DFT results

According to r2SCAN+U, NiAl2O4 (space group P4122) has an average on-site IFC (Ni) of 258 N/m, an average on-site IFC (Al) of 354 N/m and an average on-site IFC (O) of 274 N/m.
At the DFT-r2SCAN level, Tb2SiO4Se (space group Pbcm) shows an average on-site IFC (Tb) of 187 N/m, an average on-site IFC (Si) of 726 N/m, an average on-site IFC (O) of 282 N/m and an average on-site IFC (Se) of 102 N/m.
According to r2SCAN+rVV10, Na<sub>2</sub>Ca<sub>3</sub>Br<sub>8</sub> (sodium calcium bromide) (space group No. 12) has an average on-site IFC (Na) of 29 N/m, an average on-site IFC (Ca) of 87 N/m and an average on-site IFC (Br) of 49 N/m.
At the r2SCAN+U level, potassium nickel trichloride (KNiCl<sub>3</sub>) (space group No. 185) shows an average on-site IFC (K) of 16 N/m, an average on-site IFC (Ni) of 119 N/m and an average on-site IFC (Cl) of 67 N/m.
At the r2SCAN+U level, ZnNiP<sub>4</sub>O<sub>12</sub> (space group No. 15) shows an average on-site IFC (Zn) of 132 N/m, an average on-site IFC (Ni) of 206 N/m, an average on-site IFC (P) of 1037 N/m and an average on-site IFC (O) of 399 N/m.
According to DFT-r2SCAN, Zr<sub>2</sub>FePdSb<sub>2</sub> (zirconium iron palladium antimonide) (space group No. 122) has an average on-site IFC (Zr) of 178 N/m, an average on-site IFC (Fe) of 167 N/m, an average on-site IFC (Pd) of 161 N/m and an average on-site IFC (Sb) of 177 N/m.
According to DFT-r2SCAN, Fr<sub>2</sub>TlF<sub>3</sub> (francium thallium fluoride) (space group No. 63) has an average on-site IFC (Fr) of 33 N/m, an average on-site IFC (Tl) of 67 N/m and an average on-site IFC (F) of 30 N/m.
According to DFT-r2SCAN, Ca<sub>3</sub>Zn<sub>3</sub>Te<sub>2</sub>O<sub>12</sub> garnet has an average on-site IFC (Ca) of 119 N/m, an average on-site IFC (Zn) of 202 N/m, an average on-site IFC (Te) of 738 N/m and an average on-site IFC (O) of 227 N/m.
According to DFT-r2SCAN, ordered Sr<sub>0.5</sub>Ca<sub>0.5</sub>O (space group No. 123) has an average on-site IFC (Sr) of 161 N/m, an average on-site IFC (Ca) of 106 N/m and an average on-site IFC (O) of 102 N/m.
According to r2SCAN+rVV10, C<sub>3</sub>H<sub>5</sub>KN<sub>2</sub>O<sub>5</sub> (space group No. 58) has an average on-site IFC (K) of 53 N/m, an average on-site IFC (C) of 883 N/m, an average on-site IFC (O) of 461 N/m, an average on-site IFC (N) of 834 N/m and an average on-site IFC (H) of 264 N/m.
According to r2SCAN+U, CoSO<sub>4</sub>·H<sub>2</sub>O (space group No. 15) has an average on-site IFC (Co) of 183 N/m, an average on-site IFC (H) of 253 N/m, an average on-site IFC (S) of 1223 N/m and an average on-site IFC (O) of 407 N/m.
According to DFT-r2SCAN, La(SeO<sub>3</sub>)F (space group No. 2) has an average on-site IFC (La) of 201 N/m, an average on-site IFC (Se) of 559 N/m, an average on-site IFC (O) of 216 N/m and an average on-site IFC (F) of 66 N/m.
According to r2SCAN+U, NiCo2F6 (space group P42/mnm) has an average on-site IFC (Ni) of 232 N/m, an average on-site IFC (Co) of 212 N/m and an average on-site IFC (F) of 122 N/m.
At the DFT-r2SCAN level, intermetallic ZrPdSn (space group No. 216) shows an average on-site IFC (Zr) of 162 N/m, an average on-site IFC (Pd) of 154 N/m and an average on-site IFC (Sn) of 150 N/m.
According to DFT-r2SCAN, SmCuO2 (space group R-3m) has an average on-site IFC (Sm) of 199 N/m, an average on-site IFC (Cu) of 186 N/m and an average on-site IFC (O) of 193 N/m.
According to DFT-r2SCAN, ordered Ba<sub>0.75</sub>Ca<sub>0.25</sub>F<sub>2</sub> (space group No. 139) has an average on-site IFC (Ba) of 125 N/m, an average on-site IFC (Ca) of 91 N/m and an average on-site IFC (F) of 62 N/m.
At the DFT-r2SCAN level, intermetallic Sr<sub>3</sub>Ir<sub>4</sub>Ga<sub>4</sub> (space group No. 217) shows an average on-site IFC (Sr) of 69 N/m, an average on-site IFC (Ir) of 184 N/m and an average on-site IFC (Ga) of 132 N/m.
At the DFT-r2SCAN level, intermetallic Mg<sub>2</sub>Cu (space group No. 70) shows an average on-site IFC (Mg) of 67 N/m and an average on-site IFC (Cu) of 76 N/m.
According to DFT-r2SCAN, YAsO<sub>3</sub> (space group No. 160) has an average on-site IFC (Y) of 246 N/m, an average on-site IFC (As) of 396 N/m and an average on-site IFC (O) of 205 N/m.
At the r2SCAN+rVV10 level, indium sulfide (In<sub>2</sub>S<sub>3</sub>) (space group No. 36) shows an average on-site IFC (In) of 142 N/m and an average on-site IFC (S) of 125 N/m.
According to DFT-r2SCAN, Ba<sub>3</sub>NiON<sub>2</sub> (space group No. 123) has an average on-site IFC (Ba) of 79 N/m, an average on-site IFC (Ni) of 270 N/m, an average on-site IFC (O) of 46 N/m and an average on-site IFC (N) of 158 N/m.
At the r2SCAN+rVV10 level, Ba<sub>4</sub>P<sub>2</sub>S (space group No. 227) shows an average on-site IFC (Ba) of 67 N/m, an average on-site IFC (P) of 69 N/m and an average on-site IFC (S) of 50 N/m.
According to DFT-r2SCAN, Heusler YPd2Pb (space group Fm-3m) has an average on-site IFC (Y) of 105 N/m, an average on-site IFC (Pd) of 36 N/m and an average on-site IFC (Pb) of 92 N/m.
According to DFT-r2SCAN, ordered Sr<sub>2</sub>CuW<sub>0.5</sub>Mo<sub>0.5</sub>O<sub>6</sub> (space group No. 83) has an average on-site IFC (Sr) of 95 N/m, an average on-site IFC (Cu) of 191 N/m, an average on-site IFC (W) of 606 N/m, an average on-site IFC (Mo) of 531 N/m and an average on-site IFC (O) of 192 N/m.
According to r2SCAN+rVV10, AuIn<sub>5</sub>Se<sub>8</sub> (gold indium selenide) (space group No. 216) has an average on-site IFC (Au) of 45 N/m, an average on-site IFC (In) of 104 N/m and an average on-site IFC (Se) of 109 N/m.
At the DFT-r2SCAN level, barium bromate (Ba(BrO<sub>3</sub>)<sub>2</sub>) (space group No. 15) shows an average on-site IFC (Ba) of 87 N/m, an average on-site IFC (Br) of 646 N/m and an average on-site IFC (O) of 219 N/m.
According to r2SCAN+U, Fe2(SeO4)3 (space group R-3) has an average on-site IFC (Fe) of 234 N/m, an average on-site IFC (Se) of 917 N/m and an average on-site IFC (O) of 269 N/m.
According to r2SCAN+rVV10, BaYAgSe3 (space group Cmcm) has an average on-site IFC (Ag) of 70 N/m, an average on-site IFC (Ba) of 59 N/m, an average on-site IFC (Y) of 101 N/m and an average on-site IFC (Se) of 93 N/m.
According to DFT-r2SCAN, lithium hexafluorophosphate (LiPF<sub>6</sub>) (space group No. 148) has an average on-site IFC (Li) of 40 N/m, an average on-site IFC (P) of 884 N/m and an average on-site IFC (F) of 234 N/m.
According to DFT-r2SCAN, ordered Ga<sub>0.75</sub>Al<sub>0.25</sub>N (space group No. 215) has an average on-site IFC (Ga) of 305 N/m, an average on-site IFC (Al) of 344 N/m and an average on-site IFC (N) of 319 N/m.
According to DFT-r2SCAN, AgZnF<sub>3</sub> (silver zinc fluoride) (space group No. 148) has an average on-site IFC (Ag) of 53 N/m, an average on-site IFC (Zn) of 177 N/m and an average on-site IFC (F) of 90 N/m.
At the r2SCAN+U level, Ba<sub>2</sub>NiFe<sub>10</sub>Sn<sub>2</sub>O<sub>22</sub> (space group No. 164) shows an average on-site IFC (Ba) of 79 N/m, an average on-site IFC (Ni) of 229 N/m, an average on-site IFC (Fe) of 279 N/m, an average on-site IFC (Sn) of 389 N/m and an average on-site IFC (O) of 199 N/m.